Computed values

the first transition state in the aqueous cleavage of the Si-O bond of Si(OH)3-OB(OH)2 (a cluster model of borosilicate glass) by two HF, 3 further explicit waters, etchant at 1 mol/L, its parts already together, associative path; at this point: Si-F forms and 3 H transfers; B3LYP-D4/C-PCM; Si–O_LG distance (LG: leaving group) 1.666 Å; magnitude of the imaginary vibrational frequency 182 cm⁻¹; length of the forming Si–F bond 2.243 Å; angle between the forming bond and the leaving-group bond 179 deg
bare Cu(111), C atom (bonded to 3 H and C; one of 4 alike) of intact adsorbed Hf(NEtMe)4, coverage 0.67 per nm²; RPBE ΔSCF on r2SCAN+rVV10 geometries (remark: not checked against measurements; the hole is probably overscreened in this small cell; a charge-transfer final state, so the main line may lie higher); core-level C 1s binding-energy shift (relative to C bonded to 3 H and C in gaseous Hf(NEtMe)4, after adding the adsorbate-free surface's work function) 0.20 eV
amorphous InGaO_x (In/Ga = 3/1), O atom (bonded to 4 In at 2.18 to 2.35 Å), defect-free, melt-quenched sample 6; r2SCAN with semicore states (remark: such values missed their lab check; a learned potential made the glass; the sign means little, as η is near 1); C_Q(¹⁷O) 2.35 MHz
Al-Sc compound Al2Sc in Fd-3m, freestanding (111) thin film (t = 1.53 nm), 13 atomic planes, both surfaces ending in Al 1.64 Å above the adjacent Sc plane as cut, current in the [10-1] direction at 300 K, from atomic-sphere projections; DFT-r2SCAN; G_layer/G_total (ballistic, layer 1 from the top, Al) 4.8 %; G_layer/G_total (ballistic, layer 2 from the top, Sc) 13.2 %; G_layer/G_total (ballistic, layer 3 from the top, Al) 1.0 %; G_layer/G_total (ballistic, layer 4 from the top, Sc) 15.1 %; G_layer/G_total (ballistic, layer 5 from the top, Al) 3.5 %; G_layer/G_total (ballistic, layer 6 from the top, Sc) 11.9 %
bixbyite In2O3 in Ia-3, Ag on In's site, on the In site with 6 O neighbours at a mean 2.19 Å, net spin 1 μB at charge +1 and 0 μB at charge 0, in a metastable form at charge +1; DFT-HSE06 (remark: the host also self-traps holes; such energies were too low in their lab check); photon energy of vertical emission on hole capture at charge 0, if radiative 0.07 eV; vertical excitation energy from the VBM to the defect level, initial charge state +1 1.52 eV
amorphous In-Zn oxide (In:Zn = 1:2), In atom (bonded to 5 O; to 6 O without the defect; 3.26 Å from the defect) at interstitial H (charge +1; as a hydroxyl; nearest metals Zn at 2.3 Å, In at 2.7 Å, Zn at 2.8 Å, In at 2.9 Å and Zn at 3.0 Å); LAK on r2SCAN geometries (remark: such values missed their lab check, which had only other elements; a learned potential made the glass; includes a lasting rearrangement of the glass); ¹¹⁵In C_Q 177 MHz
Ni(CH2CHCH2) adsorbed on Ni-terminated δ-Ni2Si(100) (axes b < a < c) precovered with 8.6 SiCl per nm², 1.05 nm² cell; r2SCAN+rVV10//rev-vdW-DF2 (remark: the same calculation in rev-vdW-DF2 missed its lab check on clean surfaces; the layer rearranges into a lower form than its reference); formation energy (reference species: Ni(s), CH4(g), H2(g)) 4.18 eV
bare p(2×2) buckled-dimer (100) surface of silicon modified by adding 13.5 hydrogen atoms per square nanometer, recoil ejection of H from the surface, outermost H atom with 1 H-Si bond to the surface, recoil along the outward surface normal, 1.18 nm² cell, 0 K; DFT-r2SCAN; initial length of the H–Si bond to the surface 1.49 Å; Bader effective charge of the struck hydrogen atom before momentum transfer -0.63 e
m-HfO2(010) with TiN(001) top and bottom electrodes, Hf atom (bonded to 6 O at 2.00 to 2.36 Å and 1 N at 2.64 Å; 2.5 Å from the defect's centre; 2.8 Å into the monoclinic HfO2(010) from the electrode's outer plane) at an O vacancy (4.4 Å into the monoclinic HfO2(010) from the electrode's outer plane) in a stack; DFT-r2SCAN (remark: one small model of the interface; the stack has a lower, rebuilt form); ground-state Bader charge of Hf 2.60 e; number of electrons gained by the core-ionized atom in bands within ~1 eV of E_F 0.31
attack of aqueous F⁻, accompanied by NH4⁺, on SiGe (modeled by the SiH(GeH3)2-GeH3 cluster) with rupture of the Si–Ge bond, 3 additional explicit water molecules, 1 M preassociated etchant, associative pathway; ωB97M-V/SMD//B3LYP-D4 (remark: this method missed its lab check; no saddle was found, so a constrained structure stands in for it); relative electronic energy of TS1 (Si–F bond forming, separated reactants = 0) -5.8 kJ/mol; electronic energy of TS2 (Si-Ge bond cleavage) relative to the separated reactants 31.1 kJ/mol
reaction Cu(hfac)(vtms)* + H* → Cu(vtms)* + Hhfac* on Al/Cu-terminated θ-CuAl2(101), Hhfac: hexafluoroacetylacetone (enol), hfac: hexafluoroacetylacetonate, vtms: vinyltrimethylsilane, SiC5H12; harmonic transition-state theory on rev-vdW-DF2 (remark: this method missed its lab check on barriers; only an estimate, as no saddle converged); log₁₀(k_1/s⁻¹), forward step, per site with θ = 1 for each adsorbed reactant, T = 200 °C 5.9; log₁₀(k_1/s⁻¹), forward step, per site with θ = 1 for each adsorbed reactant, T = 300 °C 7.2; log₁₀(k_1/s⁻¹), forward step, per site with θ = 1 for each adsorbed reactant, T = 400 °C 8.1; log10 of the reverse rate constant in s⁻¹ at 300 °C, per site at unit coverages 5.7
amorphous GaZnO_x (Ga/Zn = 1/2), Zn atom (bonded to 5 O; 3.71 Å from the defect) at an O vacancy with one H 3.8 Å away (charge -1; as H on metal; the missing O was bonded to 2 Ga and 1 Zn; the metals nearest to the vacant site are Zn at 1.7 Å, Ga at 1.8 Å, Zn at 2.1 Å, Zn at 2.4 Å and Zn at 2.8 Å); DFT-r2SCAN (remark: not checked against measurements; a learned potential made the glass; metals trap two of the electrons, and in HSE06 such forms are almost never as stable as charge +1; without the cell's charged background, about 0.2 eV higher per unit of positive charge; with the core hole its sign may differ); Zn 1s binding energy shift in the initial-state approximation, relative to the Zn mean in the pristine film 0.56 eV; Zn 1s binding energy shift in the initial-state approximation, relative to the same atom without the defect 0.24 eV
Pt(CH2CHCH2)2(ads) → Pt(CH2CHCH2)(CH2CHCH)(ads) + H(ads) on Si-terminated PtSi(011), axes b < a < c, at an Pt precoverage of 17.7 nm⁻², periodic surface cell of 1.58 square nanometres; rev-vdW-DF2 (remark: DFT didn't follow the whole path); d(C–H) at the transition state for the bond being cleaved 1.54 Å; imaginary frequency of the transition state (magnitude, rigid slab) 752 cm⁻¹; Q_ads^TS (Bader, net) 0.19 e; ZPE(TS) − ZPE(reactant state) -0.17 eV
SiCl3CH3* on tetragonal MoSi2(110) (Mo/Si termination); r2SCAN+rVV10//rev-vdW-DF2 (remark: the same calculation in rev-vdW-DF2 missed its lab check); adsorption energy ΔE_ads (exothermic negative) -1.56 eV; ΔE_f [CH4(g)/SiH4(g)/HCl(g)/H2(g) reference] -4.05 eV
α-cristobalite SiO2(101) with 4.9 single silanols per nm², reaction Zn-O-H* + AlMe3 → Zn-O-AlMe2* + CH4 (next cycle's ligand exchange; following O-H* + ZnMe2 → O-ZnMe* + CH4 and then O-ZnMe* + H2O → O-Zn(OH)* + CH4; the grafted Zn is bonded to one O and one OH of the surface), 1.63 nm² cell; rev-vdW-DF2//r2SCAN+rVV10 (remark: r2SCAN+rVV10 missed its lab check on barriers); E_a (from the adsorbed state) 1.09 eV; relative energy of the TS (separated reactants = 0) -0.56 eV; reverse activation barrier E_a,r with respect to the adsorbed products 1.34 eV
reaction MoH2Cp2* → MoHCp2* + H* on Mo(110) precovered with 11.4 O per nm², periodic surface cell of 1.75 square nanometres; r2SCAN+rVV10//rev-vdW-DF2 (remark: the same calculation in rev-vdW-DF2 missed its lab check on clean surfaces' barriers; the layer has a lower arrangement that the search missed; the barrier may be far too high, as the path may not begin at the reactant's lowest pose; the layer rearranges into a higher form than its reference, and a lower one may exist; only an estimate, as no saddle converged); apparent activation energy relative to the gas-phase reactant -1.90 eV; coverage-induced shift of the transition-state energy from its clean-surface value, both relative to the gas phase 2.98 eV